Simulation summary

crystal	case	method	remark	mean Cu–Cu back-bond ICOHP before modification (intact bonds, lifted surface Cu bonded to 2 added N) [eV]	⟨ICOHP⟩ of intact backbonds to Cu after modification (lifted surface Cu bound to 2 added N) [eV]
N-adsorbed Cu(111) (θ = 9.1 N/nm², initially adsorbate-free surface)	0.66 nm² cell	r²SCAN+rVV10	a rebuilt layer, which a real surface needn't reach; from a provisional projection	-0.92	-0.51